Calculated properties

When a surface Zn atom (bonded to 4 O; 1.3 Å below the adsorbate-free surface's top heavy atom; one of 2 alike) beside the adsorbed product of the step O-H* + InCp → O-In* + CpH on hydroxylated wurtzite ZnO(0001) (5.6 bridging OH/nm²) (coverage 0.92 per nm²) is calculated with r2SCAN ΔSCF on r2SCAN+rVV10 geometries (remark: its lab check passed, but had no case like this; the slab has an unscreened polarization field; the slab's own field lowers the top's lines by roughly 0.2 eV against the substrate's; the product may have lower forms), the core-level Zn 2p3/2 binding-energy shift (relative to the substrate's own line) is 0.36 eV and the initial-state part of the Zn 2p3/2 shift (relative to the substrate's own line) is 0.31 eV.
When a surface Zn atom (bonded to 4 O; 2.6 Å below the adsorbate-free surface's top heavy atom) beside the adsorbed product of the step O-H* + O-AlCl2* → (O)2AlCl* + HCl (earlier: AlCl3 monomer binds at O-H and loses Cl as HCl) on a-InGaZnO4 (6.9 OH/nm²) (coverage 0.86 per nm²) is calculated with r2SCAN ΔSCF on r2SCAN+rVV10 geometries (remark: its lab check passed, but had no case like this; one small patch, and a learned potential made the glass; the surface is metastable, as it has a lower form; the product may have lower forms), the core-level Zn 2p3/2 binding-energy shift (relative to the substrate's own line) is -0.02 eV, the initial-state part of the Zn 2p3/2 shift (relative to the substrate's own line) is -0.11 eV and the final-state (screening) part of the Zn 2p3/2 shift (relative to the substrate's own line) is 0.09 eV.